| Formula | System | Functional | Remark | Result |
|---|---|---|---|---|
| free-standing (001) slab of antipolar orthorhombic (Pbca) ZrO2 with 6 cation layers | indexed on a 10.1 × 5.3 × 5.1 Å cell, bare, doped with 1 Si for Zr per 53 Å² cell, dopants in the middle layers | PBEsol on r2SCAN+rVV10 geometries | not checked against measurements | solution energy (taking up α-cristobalite and giving off monoclinic ZrO2) 2.004 eV per Si; magnitude of the change on doping in the vacuum-level step 0.23 eV |
| ceria (CeO2) | interstitial platinum | DD-RSH-CAM | a lower state may be missing; spin-orbit coupling matters here, and is left out; less sure for a partly filled d or f shell; r2SCAN misplaces the host's 4f levels; a charge may not be stable; an unsure finite-size correction; this method missed its lab check | transition level above valence band (+6/+5) 0.26 eV; transition level below conduction band (+6/+5) 4.87 eV |